formula & symmetry & method & Θ$_{D}$ (elastic) [K] \\
\hline
TaMo & Pm$\bar{3}$m & EAM (force field) & 327.6 \\
Sc2AlGa3N6 & C2/m & SevenNet-l3i5 (machine-learned potential) & 620.5 \\
In$_{4}$PAs$_{3}$ & Pm & MACE-MPA-0 (machine-learned potential) & 234.0 \\
Y$_{3}$ScIn$_{4}$Al$_{4}$N$_{12}$ & P3m1 & SevenNet-0+D3(BJ) (machine-learned potential) & 504.3 \\
L12 Pd$_{3}$Au & - & SevenNet-l3i5 (machine-learned potential) & 246.6 \\
Fe$_{3}$W & Fm$\bar{3}$m & PBEsol & 372.2 \\
LiCaHSiO$_{4}$ & P2$_{1}$ & MACE-MPA-0+D3(BJ) (machine-learned potential) & 655.4 \\
Co$_{3}$Ru & Pm$\bar{3}$m & PBE & 505.3 \\
MgZnSnO$_{4}$ & Imma & rigid-ion Morse (force field) & 439.8 \\
Be$_{3}$ZnS$_{2}$Te$_{2}$ & R3m & PBE & 376.8 \\
Sn2GeSeTe2 & P3m1 & PBE & 194.2 \\
Zn$_{4}$S$_{3}$O & P$\bar{4}$3m & SevenNet-0 (machine-learned potential) & 331.5 \\
TiVGe$_{2}$Si$_{2}$ & F222 & PBEsol & 602.8 \\
In$_{2}$SbGa$_{6}$Al$_{3}$P$_{12}$ & C2 & PET-OMAD-S (machine-learned potential) & 313.5 \\
Mo$_{2}$WO$_{9}$ & P$\bar{3}$m1 & PET-OMAD-S (machine-learned potential) & 655.5 \\
InGa$_{2}$Al$_{2}$As$_{5}$ & Cm & PET-MAD-S 1.6 (machine-learned potential) & 320.9 \\